Relaxed structures from a DFT study of the reaction Al(CH3)2Cl* → Al(CH3)Cl* + CH3* on Al-terminated γ-TiAl(110) precovered with 8.8 CH3 per nm²

They can include metastable forms and reference structures, such as a clean host or a free molecule. Learned potentials proposed many of the starting structures, and made any amorphous part.

A slab (Al48C12H36Ti36), relaxed in rev-vdW-DF2 with the first 48 atoms held:
132
Lattice="12.1905 0 0 -4.0635 11.2331 0 0 0 25" pbc="T T F"
Al 0 1.404 6
Al 4.064 1.404 6
Al 8.127 1.404 6
Al 0 4.212 6
Al 4.064 4.212 6
Al 8.127 4.212 6
Al 0 7.021 6
Al 4.064 7.021 6
Al 8.127 7.021 6
Al 0 9.829 6
Al 4.064 9.829 6
Al 8.127 9.829 6
Ti 2.032 0 7.404
Ti 6.095 0 7.404
Ti 10.159 0 7.404
Ti 2.032 2.808 7.404
Ti 6.095 2.808 7.404
Ti 10.159 2.808 7.404
Ti -2.032 5.617 7.404
Ti 2.032 5.617 7.404
Ti 6.095 5.617 7.404
Ti -2.032 8.425 7.404
Ti 2.032 8.425 7.404
Ti 6.095 8.425 7.404
Al 0 1.404 8.808
Al 4.064 1.404 8.808
Al 8.127 1.404 8.808
Al 0 4.212 8.808
Al 4.064 4.212 8.808
Al 8.127 4.212 8.808
Al 0 7.021 8.808
Al 4.064 7.021 8.808
Al 8.127 7.021 8.808
Al 0 9.829 8.808
Al 4.064 9.829 8.808
Al 8.127 9.829 8.808
Ti 2.032 0 10.212
Ti 6.095 0 10.212
Ti 10.159 0 10.212
Ti 2.032 2.808 10.212
Ti 6.095 2.808 10.212
Ti 10.159 2.808 10.212
Ti -2.032 5.617 10.212
Ti 2.032 5.617 10.212
Ti 6.095 5.617 10.212
Ti -2.032 8.425 10.212
Ti 2.032 8.425 10.212
Ti 6.095 8.425 10.212
Al -0.005 1.418 11.569
Al 8.152 1.407 11.628
Al 8.133 4.21 11.613
Al 4.085 6.983 11.592
Al 8.123 7.019 11.577
Al 4.089 9.823 11.58
Al 8.107 9.857 11.632
Al 4.072 1.438 11.706
Al -0.015 4.226 11.662
Al 4.082 4.209 11.701
Al -0.037 7.014 11.664
Al -0.023 9.814 11.662
Ti 2.067 8.422 12.871
Ti 1.994 5.639 13.05
Ti 10.097 5.605 13.019
Ti -2.108 8.438 12.968
Ti 6.09 8.431 12.993
Ti -2.034 11.23 13.036
Ti 2.07 11.204 12.97
Ti 10.114 0.016 13.073
Ti 2.035 2.836 13.067
Ti 6.222 2.826 13.069
Ti 10.101 2.832 13.102
Ti 6.188 5.58 13.081
Al 0.025 1.429 14.127
Al 4.081 7.026 14.226
Al 8.039 7.058 14.268
Al 4.018 9.747 14.269
Al 0.182 9.716 14.486
Al 8.103 9.808 14.519
Al 0.004 4.293 14.585
H 5.284 3.368 14.747
Al 4.757 1.142 14.827
Al 8.237 4.263 14.752
H -1.492 7.986 14.846
Al 7.611 1.229 14.85
C 6.072 4.196 14.876
H 5.46 5.18 14.885
H -1.467 6.153 14.862
C -2.162 7.073 14.871
H 2.457 0.356 14.978
C 1.849 1.327 14.973
C 10.444 1.372 15.034
H 2.536 2.258 14.97
H 9.822 0.413 15.07
H 9.781 2.309 15.072
Al 2.777 4.628 15.25
Al 1.551 7.206 15.208
H -2.466 7.075 15.936
H 1.515 1.348 16.029
H 6.274 4.114 15.957
H 10.836 1.375 16.069
C -0.453 9.56 16.427
C 7.987 9.941 16.531
C -0.158 3.998 16.589
H -1.387 10.126 16.562
C 8.52 4.635 16.719
H -0.659 8.527 16.745
C 7.861 1.116 16.84
C 4.575 1.412 16.787
H -1.11 3.503 16.833
H 6.929 9.868 16.834
H 9.518 5.05 16.921
H 0.653 3.385 17.015
H 8.529 9.113 17.017
H -3.795 10.873 16.957
H 4.947 2.389 17.121
H -0.146 4.954 17.14
H 7.779 5.374 17.077
C 1.884 7.542 17.146
H 0.293 9.963 17.124
H 7.538 0.117 17.178
H 5.214 0.645 17.248
H 3.562 1.27 17.186
H 8.892 1.264 17.191
C 3.184 4.374 17.171
H 1.913 8.624 17.331
H 7.23 1.85 17.363
H 8.413 3.74 17.352
H 4.223 4.647 17.42
H 2.864 7.131 17.435
H 3.009 3.352 17.526
H 2.522 5.04 17.741
H 1.127 7.107 17.819
